According to VASP (PBEsol, Makov-Payne), 3-fold coordinated VO in polar-phase HfO₂ for Δμ(O) = −3 eV has a relaxation energy of the first electron of 1.01 eV, a correlation energy U of 0.431 eV and a binding energy of 0.000 eV.